DFT results

Q: What does LAK on r²SCAN geometries give for an In atom (bonded to 5 O; to 6 O without the defect; 2.06 Å from the defect) at an O vacancy holding one H (charge -1; as H on metal; the missing O was bonded to 2 In and 2 Zn; nearest metals In at 1.7 Å, Zn at 1.8 Å, In at 2.1 Å, Zn at 2.3 Å and Ga at 3.4 Å) in amorphous InGaZnO4 of low density (5.24 g/cm³) (remark: such values missed their lab check, which had only other elements; a learned potential made the glass; it may ionize in a larger cell; metals trap two of the electrons, and in HSE06 such forms are almost never as stable as charge +1)?
A: The ¹¹⁵In C_Q is -216 MHz.

Q: What does HSE06 ΔSCF on r²SCAN+rVV10 geometries give for a surface O atom (bonded to Si, and to W of the adsorbate; 0.1 Å above the adsorbate-free surface's top heavy atom) beside the adsorbed product of the step O-WF5* + H2O → O-WF4(OH)* + HF (earlier: WF6 binds at O-H and loses F as HF) on hydroxylated α-cristobalite SiO2(101) (single silanols, 4.9 OH/nm²) (adsorbed at an areal density of 0.61/nm²) (remark: its lab check passed, but had no case like this; the product may have lower forms)?
A: The O 1s core-level binding energy (CLBE, from the surface's pre-adsorption vacuum level, aligned to one measured peak) is 537.96 eV and the O 1s relative binding energy (substrate line set to zero) is 0.01 eV.